Computed values

GaSb, Mn interstitial by r²SCAN+rVV10 (remark: the guest may have taken a host atom's site; this charge state isn't settled) => Bader charge of the Mn atom (defect charge -1) 0.52 e
CN₄Si₂ (space group Aea2), Si-site Mn by r²SCAN => Bader charge of the Mn atom (defect charge +1) 1.77 e, Bader charge of the Mn atom (defect charge 0) 1.72 e, Bader charge of the Mn atom (defect charge -1) 1.62 e, Bader charge of the Mn atom (defect charge -2) 1.40 e
c-BP, B-site Mn by r²SCAN => Bader charge of the Mn atom (defect charge 0) 0.51 e, Bader charge of the Mn atom (defect charge -1) 0.45 e